Formula, System, Method, Remark, Thermochemical threshold energy at 0 K [eV]
gas-phase ion-pair formation e⁻ + SiCl(OMe) → Si(OMe)⁺ + Cl⁻ + e⁻, -, PBE0-D3(BJ)//ωB97X-D3(BJ), not checked against measurements, 7.43
the gas-phase dissociative electron attachment e⁻ + Ru(CO)2(PF3) → Ru(CO)2⁻ + PF3, -, PBE0-D3(BJ)//ωB97X-D3(BJ), not checked against measurements, 0.27
gas-phase dissociative electron attachment e⁻ + MoMeCl3 → MoCl3⁻ + CH3, -, B2GP-PLYP-D3(BJ)//ωB97X-D3(BJ), not checked against measurements, -0.07
gas-phase dissociative electron attachment e⁻ + InMe(SiMe3) → In(SiMe3)⁻ + CH3, -, r²SCAN-D4//ωB97X-D3(BJ), not checked against measurements, 0.66
electron-impact dissociative attachment of MoBr2(CO)4 gas forming MoBr(CO)4 and Br⁻, -, B2GP-PLYP-D3(BJ)//ωB97X-D3(BJ), not checked against measurements, -0.76
gas-phase dissociative electron attachment e⁻ + TaMeCl4 → TaCl4 + CH3⁻, -, B2GP-PLYP-D3(BJ)//ωB97X-D3(BJ), not checked against measurements, 2.44
electron-impact dissociative attachment of MoOBr4 gas forming MoOBr3 and Br⁻, -, ωB97M-V//ωB97X-D3(BJ), not checked against measurements, -2.19
gas-phase dissociative electron attachment e⁻ + Si(CH2SiMe3)F3 → Si(CH2SiMe3)F2 + F⁻, -, B2GP-PLYP-D3(BJ)//ωB97X-D3(BJ), not checked against measurements, 3.62
gas-phase dissociative ionization e⁻ + Ru(CO)3(tBu-dad) → Ru(CO)3⁺ + tBu-dad + 2 e⁻, "tBu-dad: 1,4-di-tert-butyl-1,4-diazabutadiene", ωB97M-V//ωB97X-D3(BJ), not checked against measurements; far from the other functionals, 9.60
the gas-phase dissociative ionization e⁻ + WF6(NMe3) → WF6 + NMe3⁺ + 2 e⁻, -, PBE0-D3(BJ)//ωB97X-D3(BJ), not checked against measurements, 7.96
electron-impact cracking of GeH2Cl2 gas to GeH2Cl⁺ + Cl + 2e⁻, -, B2GP-PLYP-D3(BJ)//ωB97X-D3(BJ), not checked against measurements, 11.99
gas-phase dissociative ionization e⁻ + TaCl4(OPh) → TaCl4 + OPh⁺ + 2 e⁻, -, r²SCAN-D4//ωB97X-D3(BJ), not checked against measurements, 12.04
the gas-phase ion-pair formation e⁻ + SiCl2(NMe3) → SiCl(NMe3)⁺ + Cl⁻ + e⁻, -, B2GP-PLYP-D3(BJ)//ωB97X-D3(BJ), not checked against measurements, 6.66
gas-phase ion-pair formation e⁻ + Zn(OH)(acac) → Zn(OH)⁺ + acac⁻ + e⁻, acac: acetylacetonato, r²SCAN-D4//ωB97X-D3(BJ), not checked against measurements, 10.16
gas-phase reaction e + MnI2 → MnI + I⁺ + 2e, -, PBE0-D3(BJ)//ωB97X-D3(BJ), "not checked against measurements; includes a large, rough spin-orbit shift", 13.61
electron-impact dissociative attachment of C2F5Br gas forming C2F5 and Br⁻, parent molecule: bromopentafluoroethane, ωB97M-V//ωB97X-D3(BJ), not checked against measurements, -0.34
gas-phase dissociative ionization e⁻ + (SiH2O)3 → H5O3Si3 (SMILES O1[SiH]O[SiH2]O[SiH2]1) + H⁺ + 2 e⁻, parent molecule: cyclotrisiloxane, ωB97M-V//ωB97X-D3(BJ), not checked against measurements, 17.50
gas-phase ion-pair dissociation e⁻ + RuHF2 → RuF2⁺ + H⁻ + e⁻, -, PBE0-D3(BJ)//ωB97X-D3(BJ), not checked against measurements, 12.00
dissociative ionization of gaseous Ru(CO)3(PH3) by electron impact to give Ru(CO)3 + PH3⁺ + 2 e⁻, -, B2GP-PLYP-D3(BJ)//ωB97X-D3(BJ), not checked against measurements, 11.45
gas-phase dissociative ionization e⁻ + RuMeCl → RuMe⁺ + Cl + 2 e⁻, -, PBE0-D3(BJ)//ωB97X-D3(BJ), not checked against measurements; a ground state's spin is unsure, 11.16
gas-phase dissociative ionization e⁻ + Al(Me-amd) → Al⁺ + Me-amd + 2 e⁻, "Me-amd: N,N'-dimethylacetamidinato", ωB97M-V//ωB97X-D3(BJ), not checked against measurements, 10.07
F-loss channel forming RuOF3⁻ in DEA to gaseous RuOF4, -, PBE0-D3(BJ)//ωB97X-D3(BJ), not checked against measurements; a ground state's spin is unsure, -0.54
the gas-phase dissociative electron attachment e⁻ + EtCp → C5H4⁻ (SMILES [C]1C=CC=C1) + C2H5, parent molecule: ethylcyclopentadienyl radical, r²SCAN-D4//ωB97X-D3(BJ), not checked against measurements, 2.44
H-loss channel forming TiH2(SH)⁻ in DEA to gaseous TiH3(SH), -, ωB97M-V//ωB97X-D3(BJ), not checked against measurements, 0.72
electron-impact dissociative attachment of ZrClI gas forming ZrI and Cl⁻, -, PBE0-D3(BJ)//ωB97X-D3(BJ), not checked against measurements; a ground state's spin is unsure, 1.71
gas-phase dissociative electron attachment e⁻ + VO(OiPr) → V(OiPr)⁻ + O, -, r²SCAN-D4//ωB97X-D3(BJ), not checked against measurements, 5.96
gas-phase dissociative ionization e⁻ + As(SiMe3)Cl2 → As(SiMe3)Cl + Cl⁺ + 2 e⁻, -, ωB97M-V//ωB97X-D3(BJ), not checked against measurements, 16.24
gas-phase dissociative ionization e⁻ + SiMe3(OH) → SiMe2(OH)⁺ + CH3 + 2 e⁻, -, CCSD(T)//ωB97X-D3(BJ), not checked against measurements, 10.17
gas-phase dissociative ionization e⁻ + AsCl2(NHtBu) → AsCl2⁺ + NHtBu + 2 e⁻, -, PBE0-D3(BJ)//ωB97X-D3(BJ), not checked against measurements, 11.40
gas-phase dissociative electron attachment e⁻ + nBuOH → CH3CH2CH2CHOH⁻ + H, parent molecule: 1-butanol, CCSD(T)//ωB97X-D3(BJ), not checked against measurements, 4.09
gas-phase ion-pair formation e⁻ + MoO(NMe2)2 → MoO(NMe2)⁺ + NMe2⁻ + e⁻, -, r²SCAN-D4//ωB97X-D3(BJ), not checked against measurements, 9.90
the gas-phase dissociative electron attachment e⁻ + Hf(NMe2)2(OiPr) → Hf(NMe2)2⁻ + OiPr, -, B2GP-PLYP-D3(BJ)//ωB97X-D3(BJ), not checked against measurements, 5.18